First-principles data

compound; space group; theory; mean atomic volume [Å3/atom]
LaBiO3; R-3; DFT (r2SCAN); 17.2